Within ωB97X-D3(BJ), the transition state of the gas-phase oxidative addition Ru(C2H5)Cp(CO) + HCl → RuH(C2H5)CpCl(CO) (singlet path) is found to have a distance between the Cl and H atoms of the bond being broken of 1.30 Å, a bond order (Mayer) of the Cl–H bond undergoing cleavage of 0.89, a forming Ru–Cl bond length of 2.56 Å, a BO_Mayer(Ru–Cl) of the forming bond of 0.40, a forming Ru–H bond length of 2.37 Å and a BO_Mayer(Ru–H) of the forming bond of 0.06.